rev-vdW-DF2 predicts that SiICH3 on Si-terminated HfSi(210) (b < c < a setting) has a Bader charge on the adsorbate (net) of -0.44 e, an adsorption-induced work function change at a coverage of one adsorbate per 1.07 nm² of -0.13 eV and an upper end of the adsorbate's harmonic vibrational spectrum of 3039 1/cm.
rev-vdW-DF2 gives N2O on Cp-precovered Ru(0001) (1.9 Cp/nm²) (in-plane cell area 1.59 nm²) a Bader charge on the adsorbate (net) of -1.28 e, a Δφ on adsorption of 0.20 eV and an upper end of the adsorbate's harmonic vibrational spectrum of 864 1/cm.
r²SCAN+rVV10 predicts that the CHF3 + chlorinated monoclinic HfO2(-111) system with 2.3 terminal and 6.9 bridging Cl per nm² (molecular adsorption, coverage 0.76 nm⁻²) has a Bader charge on the adsorbate (net, positive for electron loss) of -0.02 e and an adsorption-induced vacuum level shift of -0.02 eV.
r²SCAN+rVV10 gives adsorbed PH3 on clean GaSb(110) (molecular adsorption, coverage 0.63 nm⁻²) a Bader charge on the adsorbate (net, positive for electron loss) of 0.11 e and an adsorption-induced vacuum level shift of -0.41 eV.